Computed values

[MACE-MPA-0+D3(BJ) (machine-learned potential)] GaSc₃Zn₂O₈ (R3̄m, #166): ΔE_f = -2.8 eV per atom
[AM05] quaternary Heusler AlCoFeV, (110) face, 4.0 Å film: DOS within ~0.2 eV of E_F = 0.872 states/eV per atom, largest on-site spin moment = 0.011 Bohr magnetons
[LAK] SnZrBa₂O₆ (P4/mmm, #123), point defect Nb_Zr, 1 in 4: calculated energy gap between occupied and unoccupied states = 0.000 eV
[PBE+D3(BJ)] MoTiS3Te (P3m1), Sb substituting for S (site 1 of 3), 8.33% Sb: DOS within ~0.4 eV of E_F = 0.662 states/eV per atom, net μ_spin per cell = 0.001 Bohr magnetons, largest on-site spin moment = 0.001 Bohr magnetons